First-principles data

formula; space group; case; functional; remark; result; measured
beta-Si3N4; P63/m; Na on Si's site, charge -3, no free-carrier scattering, 1e20 defects/cm³, averaged over directions; r2SCAN + T-matrix and Boltzmann transport; "this method missed its lab check on dopants that give free carriers; the defect's scattering is probably a little low; this method makes the pure crystal's conductivity far too high; a defect's relative effect may be much too large"; loss of lattice thermal conductivity (LTC) at 300 K 68 %; -
single Ti atom on free-standing monolayer 1H-WSe2 with one Se of the top layer substituted by O; -; at the transition state for passing through; r2SCAN+rVV10; -; "nearest-neighbour Ti–W distance 2.48 angstrom; energy cost of deforming the sheet 6.31 eV"; -
isolated Ne⁰–Co⁰ atom pair; -; lowest electronic state found, spin-unrestricted; scalar-relativistic r2SCAN; -; "twice the total spin projection (2S_z) at 1 Å 1; twice the total spin projection (2S_z) at 1.1 Å 1; twice the total spin projection (2S_z) at 1.2 Å 1; twice the total spin projection (2S_z) at 1.3 Å 1; twice the total spin projection (2S_z) at 1.5 Å 3; twice the total spin projection (2S_z) at 1.6 Å 3"; -
wurtzite AlN with B on 4.17% of the cation sites; -; (0001) film at -3% biaxial strain, one quasi-random Al46B2N48 cell; DFT-r2SCAN; not checked against measurements; longitudinal sound velocity v33^D 11.90 km/s; -
a-InGaZnO (In:Ga:Zn = 2:1:1); -; "In atom (neighbours O at 2.06, 2.08, 2.15 and 2.15 Å; nearest metal Ga at 2.97 Å; 2.15 Å from the defect) at an O vacancy (charge +1; the missing O was bonded to 1 In, 2 Ga and 1 Zn; nearest metals Ga at 1.8 Å, Ga at 1.9 Å, In at 2.2 Å, Zn at 2.2 Å and In at 3.7 Å)"; LAK on r2SCAN geometries; "not checked against measurements; a learned potential made the glass; the isotropic part lacks core polarization; this form is never the stable one in HSE06"; "¹¹⁵In isotropic hyperfine coupling constant 610 MHz; ¹¹⁵In HFCC (smallest-magnitude principal component) 583 MHz; middle eigenvalue of the In-115 hyperfine matrix (ordered by magnitude) 584 MHz; A_max(¹¹⁵In) (hyperfine principal value of largest magnitude) 664 MHz"; -
amorphous Ga-Zn-O with Ga:Zn = 1:2; -; "O atom (bonded to 1 Ga and 3 Zn; to 4 Zn without the defect; 2.72 Å from the defect) at interstitial H (charge -1; as H on metal; nearest metals Zn at 1.6 Å, Zn at 1.8 Å, Zn at 2.8 Å, Zn at 3.2 Å and Ga at 3.3 Å)"; HSE06 on r2SCAN geometries; "such values missed their lab check; a learned potential made the glass; usually not the lowest form at this charge; includes a lasting rearrangement of the glass"; NQCC C_Q for ¹⁷O 2.48 MHz; -
H-adsorbed monolayer MoS2 at a coverage of 8.6 H nm⁻²; -; reaction 1/2 H2(g) → H(surface), 1.40 nm² cell; r2SCAN+rVV10; "not checked against measurements; a rebuilt layer, which a real surface needn't reach"; "mean reaction energy between zero coverage and this coverage 0.90 eV; incremental reaction energy, averaged from 5.7 per nm² up to this coverage 0.03 eV"; -
amorphous InGaZnO4 quenched at 3 K/ps; -; "O atom (bonded to 2 In, 1 Ga and 1 Zn; 2.84 Å from the defect) at an O vacancy (charge 0; the missing O was bonded to 3 In and 1 Zn; nearest metals Zn at 1.7 Å, In at 1.8 Å, In at 2.6 Å, In at 3.1 Å and In at 3.3 Å)"; DFT-r2SCAN; "not checked against measurements; a learned potential made the glass; with the core hole its sign may differ"; "ΔEB(O 1s, initial state) with respect to the pristine-film O average 0.02 eV; defect-induced initial-state shift in the O 1s binding energy of the same atom -0.07 eV"; -
hexagonal Zr4Al3; No. 191; -; rev-vdW-DF2; -; "maximum phonon frequency without LO-TO splitting 382 1/cm; E_ZPE 0.037 eV per atom; S_vib at 298 K per mole of formula units 202.3 J/(mol K)"; -
Mg at the Σ17 (530)[001] symmetric tilt grain boundary in bcc Mo; -; one solute atom per 0.87 nm²; DFT-PBEsol; the same calculation in r2SCAN missed its lab check; energy change on moving the solute from a substitutional site in bulk Mo to the most stable segregation site -0.29 eV; -
Ta(C2H4)Br4* on Al-terminated Al3Ta(110); -; -; rev-vdW-DF2; -; "smallest bond length between Ta of the adsorbate and Al of the surface 2.92 angstrom; shortest bond between an Ta atom of the adsorbate and an Ta atom of the surface 3.09 angstrom; smallest bond length between Br of the adsorbate and Al of the surface 2.41 angstrom; smallest bond length between C of the adsorbate and Al of the surface 2.24 angstrom; length of the longest Ta-Br bond within the adsorbed species 2.88 angstrom; length of the longest Ta-C bond within the adsorbed species 2.28 angstrom"; -
otherwise clean Si(001)-(2×1) surface; -; "reaction SnH2* → Sn* + H2(g) (elimination from an adsorbed fragment; the group's H leaves with one of its own H atoms) bridging neighbouring atoms of two dimers in one row (Si and Si), 2.36 nm² cell"; r2SCAN+rVV10; -; "transition-state interatomic distance of the H–H bond made in the reaction 1.40 angstrom; TS bond length of the shorter of the two Sn–H bonds that are cleaved 1.78 angstrom; transition-state interatomic distance of the Sn–H bond broken in the reaction, larger of two values 1.92 angstrom; lower bound on the imaginary frequency of the transition state 1213 1/cm"; -
amorphous In-Ga oxide (In:Ga = 1:5); -; O atom (neighbours Ga at 1.84 Å (which has 4 O), Ga at 1.88 Å (5 O), Ga at 2.07 Å (5 O)), defect-free, quenched sample 1; HSE06 ΔSCF on r2SCAN geometries; "not checked against measurements; a learned potential made the glass"; XPS chemical shift ΔEb of the O 1s level relative to its mean in the defect-free film -0.60 eV; -
polar Pca2₁ ZrO2 containing Sb on 18.8% of cation sites together with compensating O-site vacancies on 4.69% of O sites; -; stress-free, one quasi-random Zr26Sb6O61 cell; DFT-r2SCAN; -; "average clamped static dielectric constant 27.6; long-axis (a) static dielectric constant, strain-clamped 24.2; strain-clamped static dielectric constant εbb 29.4; static dielectric constant parallel to the polarization axis c at constant strain 29.4"; -
amorphous HfO2 with 6.7 OH/nm²; -; "reaction O-H* + Hf(NEtMe)4 → O-Hf(NEtMe)3* + HNEtMe (Hf(NEtMe)4 = tetrakis(ethylmethylamido)hafnium) at a full inhibitor layer of aniline (bound by aniline + OH* → C6H6N* + H2O; 4.2 per nm²), less one molecule per cell,, 1.19 nm² cell"; HSE06-D3(BJ)//r2SCAN+rVV10; "not checked against measurements; a surface atom is drawn up, over an unknown barrier; an unconfirmed saddle; crowded by its periodic images; one patch of a glass that a learned potential made"; activation barrier from the adsorbed state 1.32 eV; -
the gas-phase reaction [B(CF3)3]2 → 2 B(CF3)3; -; -; PBE0-D3(BJ); "not checked against measurements; a species has a lower, rearranged form; the dimer is a loose pair"; "enthalpy change of dissociation at 298 K 14.7 kJ mol⁻¹; ΔS_rxn at 298 K and 1 bar 173 J/(mol K)"; -
the aqueous cleavage of the Si-C bond of Si(OH)3-CH3 (a cluster model of a low-k organosilicate) by OH⁻ with N(CH3)4⁺; -; 3 further explicit waters, etchant at 1 mol/L, its parts already together, associative path; r2SCAN-D4/SMD//B3LYP-D4; this method missed its lab check; "Gibbs energy change ΔG for forming the prereaction complex from the separated reactants at 25 °C -14.0 kJ mol⁻¹; ΔG_TS1 relative to the sum of the isolated reactants (Si–O bond making, T = 25 °C) 45.9 kJ mol⁻¹; free energy of the adduct intermediate relative to the isolated reactants at 25 °C 30.7 kJ mol⁻¹; Gibbs energy at 25 °C of the second transition state, where the Si–C bond is cleaved and hydrogen is transferred, referenced to infinitely separated reactants 117.5 kJ mol⁻¹; ΔG of the product complex vs. separated reactants (25 °C) -105.5 kJ mol⁻¹"; -
bare Ru(0001); -; phenylphosphonic acid adsorbed, 1.01 nm² cell; r2SCAN+rVV10; -; "μ_cell(after adsorption) − μ_cell(before adsorption), positive for the positive end outward 0.72 e Å; adsorption-induced work function change -1.32 eV; zero-point correction to the adsorption energy, ΔE_ZPE -0.11 eV; adsorption entropy from harmonic vibrational frequencies at 250 °C and 1 bar -219 J/(mol K)"; -
gas-phase reaction TaCl5(PMe3) → TaCl5 + PMe3; -; -; r2SCAN-D4//PBE0-D3(BJ); not checked against measurements; reaction enthalpy for bond cleavage at 298 K 128.0 kJ mol⁻¹; -
SiGe:In (F-43m, N_In = 7.3×10²⁰ cm⁻³, 3.12% of Si sites); -; ordered alloy, periodic array of neutral dopants, at the undoped r2SCAN lattice, no spin-orbit coupling; TASK on r2SCAN geometries; not checked against measurements; "carrier group velocity at the Fermi surface divided by that of the pristine host band, corrected for the array's zone folding 0.97; spectral weight of the unfolded band at the Fermi surface 79 %; projection of the band onto In atoms at the Fermi surface 6.8 %; projected weight of the undoped band on the atom to be replaced, at the Fermi surface 1.2 %"; -
fluorinated hexagonal wurtzite (P6_3mc) ZnO(10-10) with 11.9 F/nm²; -; reaction Zn* + pyridine(g) → Zn(py)* (py = pyridine) at a top Zn atom (originally bonded to 4 F and 1 O), 1.34 nm² cell; rev-vdW-DF2//r2SCAN+rVV10; "not checked against measurements; a state may be metastable; the surface is metastable, as it has a lower form"; reaction energy of the ligand's uptake -1.01 eV; -
aqueous cleavage of the Al-O bond of Al(OH)2(H2O)-OSi(OH)3 (a cluster model of a silicate of Al) by oxalic acid; -; 3 further explicit waters, etchant at 1 mol/L, a path on which the metal first binds the new group; r2SCAN-D4/SMD//B3LYP-D4; "this method missed its lab check; the metal has fewer neighbors than in many solids, so may react far more easily than its film; the metal may hold too few waters; ωB97M-V's barriers on metals are below measured ones; forms with a further bridge, which can be much lower, were left out"; "Gibbs free energy barrier at 25 °C (largest rise from the reactants or any preceding minimum) 55.2 kJ mol⁻¹; common logarithm of the transition-state theory (TST) rate per bond per second in 1 molar etchant at 25 °C 3.1"; -
the gas-phase dissociation InBr⁺ → In + Br⁺; -; -; ωB97M-V//ωB97X-D3(BJ); not checked against measurements; energy change on dissociation at 0 K 6.27 eV; -
interstitial H near the interface of amorphous HfO2 on amorphous In2O3; -; 6.8 Å into the amorphous In2O3 from interface 2, bonded to 1 O at charge +1, bonded to 2 In at charge -1; DFT-HSE06; "one site in one model; a metastable level; not converged with the cell's size; its depth differs with its charge; this method missed its lab check"; "0/-1 trap level above the valence band edge of amorphous In2O3 1.77 eV; EC − Et (0/-1, a-In2O3) 0.27 eV; 0/-1 trap level above the valence band edge of amorphous HfO2 1.88 eV; EC − Et (0/-1, a-HfO2) 3.68 eV"; -
(10-10)-oriented 180° domain wall in Al0.833Gd0.167N with the wurtzite structure; -; the zigzag inversion boundary IDB*, one random arrangement of 216 sites; r2SCAN+rVV10; -; "mean Al bond length in the bulk-like region of a domain 1.914 angstrom; mean Gd bond length in the bulk-like region of a domain 2.273 angstrom; mean bond length of Al at the wall 1.907 angstrom; mean bond length of Gd at the wall 2.282 angstrom"; -
gas-phase reaction Mo(OtBu)5 → Mo(OtBu)4 + OtBu; -; -; a collision-limit estimate on r2SCAN-D4//PBE0-D3(BJ); "not checked against measurements; a ground state's spin is unsure"; "log10 of the upper limit to the high-pressure-limit rate constant (s⁻¹) at 200 °C -9.8; log10 of the upper limit to the high-pressure-limit rate constant (s⁻¹) at 300 °C -4.5; log10 of the upper limit to the high-pressure-limit rate constant (s⁻¹) at 400 °C -0.8"; -
cubic cobalt disilicide (210); No. 225; outer planes as cut: Co/Si2/Co/Si2 at depths of 0.0/0.6/1.2/1.8 Å; RPBE//rev-vdW-DF2; not checked against measurements; work function φ 4.2 eV; CoSi2 (Fm-3m): work function 4.62 eV (polycrystal)
hydroxylated monoclinic ZrO2(-111), with 4.5 bridging OH per nm²; -; "reaction O-H* + MoCl5 → O-MoCl4* + HCl at a full inhibitor layer of butylphosphonic acid (bound by BuPO3H2 + OH* → PC4H10O3* + H2O; 4.5 per nm²), less one molecule per cell,, 1.33 nm² cell"; optB88-vdW//r2SCAN+rVV10; "not checked against measurements; a surface atom is drawn up, over an unknown barrier; other bonds change too; the reference layer relaxed to a lower form"; ΔE_rxn (separated reactants → adsorbed products) -1.53 eV; -
2H-WS2; P63/mmc; Se on S's site, 2H polytype, at the measured lattice, charge 0, atom: W with 5 S at 2.40 Å and 1 Se at 2.52 Å, 2.5 Å from the defect; DFT-r2SCAN; -; "ground-state q_Bader(W) 1.30 e; change in W Bader charge relative to the perfect crystal -0.06 e"; -
bare TiN(100); -; "reaction [C5H4N]* + Hf(NMe2)4 → NMe2* + [C5H4N]Hf(NMe2)3* (Hf(NMe2)4 = tetrakis(dimethylamido)hafnium) at a full inhibitor layer of pyridine (bound by pyridine → C5H4N* + ½ H2; 4.5 per nm²), less one molecule per cell,, 1.78 nm² cell, gas at 10 Pa"; transition-state theory on optB88-vdW//r2SCAN+rVV10; "not checked against measurements; from a constrained structure, not a true saddle; its electronic state is in doubt; the final products' energy is unknown; with estimated vibrations"; "log10(net TOF / s⁻¹) at 150 °C, without competing reactions -37.2; log10(net TOF / s⁻¹) at 250 °C, without competing reactions -31.6; log10(net TOF / s⁻¹) at 350 °C, without competing reactions -27.7"; -
SiC; F-43m; 30° Shockley partial, Burgers vector 1/6⟨112⟩, line along ⟨110⟩, glide plane (111), core structure: shuffle set, without the glide set's core column, dipole array with cores 14 Å apart; dielectric-dependent r2SCAN hybrid on r2SCAN geometries; "the same calculation in r2SCAN missed its lab check; the cell has little or no gap, so it may not be converged; the structures' cores lie at unlike spacings"; E_core − E_core(lowest structure in r2SCAN), C/Si core average 0.892 eV/Å; -
a 6-atom Au cluster on bare TaC(100); -; lowest form found, unreacted with the surface; r2SCAN+rVV10; "this method missed its lab check; a larger cell may hold a lower, longer shape"; "island binding energy per atom with respect to well-separated adatoms (> 0 if bound) 0.37 eV; E_(N−1) + E1 − EN (adsorbed clusters and isolated adatom) 0.66 eV; per-atom energy with the bulk metal as zero 0.53 eV; average energy per atom needed to remove all atoms of the cluster from the surface to vacuum as free atoms 3.28 eV; binding energy relative to separate adsorbed clusters of 4 and 2 atoms (positive if bound) 0.83 eV; binding energy relative to separate adsorbed clusters of 3 and 3 atoms (positive if bound) 1.13 eV"; -